Compound, System, Theory, Remark, Result
amorphous form of Ga2O3, "O atom (bonded to 3 Ga; 3.57 Å from the defect) at interstitial H (charge -1; as H on metal; nearest metals Ga at 1.5 Å, Ga at 1.9 Å, Ga at 2.9 Å, Ga at 3.2 Å and Ga at 3.3 Å)", r²SCAN, such values missed their lab check; a learned potential made the glass; usually not the lowest form at this charge, C_Q (e²qQ/h) of ¹⁷O 4.94 MHz; electric-field-gradient (EFG) asymmetry η 0.65
(10-14) facet of MgCl2, "reaction Mg(NH3)* + 2 Cl* → Mg vacancy + MgCl2(NH3)(g) at a top Mg atom (originally bonded to 5 Cl), 1.56 nm² cell", HSE06-D3(BJ)//r2SCAN+rVV10, not checked against measurements, etch product desorption energy 3.31 eV
EtCp* + O* → cyclo[C(CH2CH2)CHCHCHCH]* + OH* on Ru(10-11), -, rev-vdW-DF2, -, C-H bond length in the transition state (breaking bond) 1.50 Å; H-O separation at the saddle point for the nascent bond 1.34 Å; magnitude of the TS imaginary frequency with the slab atoms held fixed 1529 cm-1; q_Bader(ads) at the TS -1.31 e; zero-point vibrational energy correction to the forward reaction barrier -0.16 eV
gas-phase reaction GeEt4 + H2O → GeEt3(OH) + C2H6, -, CCSD(T)//PBE0-D3(BJ), not checked against measurements, "reaction enthalpy change, ΔH_rxn (298 K) -49.1 kJ mol⁻¹"
Si on Zr's site in a stack of orthorhombic Hf0.5Zr0.5O2 between TiN(111) electrodes, "2.1 Å from the electrode's outer plane at interface 1, at a site bonded to 6 O, 6.3×10¹³ per cm²", HSE, one site in one model; the defect moves or rebonds away from this site; includes another atom's leaving its site; run without spin, "number of electrons donated to the metal gate by the defect, Bader partitioning -0.18; net Bader charge of the Si atom -0.44 e"
intermediate in the gas-phase exchange of ligands between ScBr3 and BH3 to give ScHBr2 and BH2Br, "singlet, with both the old and the new bonds", PW6B95-D3(BJ)//ωB97X-D3(BJ), not checked against measurements, ΔH(298 K) relative to separated reactants -124.8 kJ mol⁻¹
GaF + F⁺ + 2e⁻ channel in the electron ionization of gas-phase GaF2, -, CCSD(T)//ωB97X-D3(BJ), not checked against measurements, minimum energy thermochemically required for the reaction at 0 K 20.22 eV
AlHBr adsorbate on W(110), -, rev-vdW-DF2, "some starts fell apart, so it may be short-lived", "net QTAIM charge on the adsorbate 0.13 e; ΔWF on adsorption, 1.14 nm² per adsorbate 0.34 eV; upper end of the adsorbate's harmonic vibrational spectrum 1565 cm-1"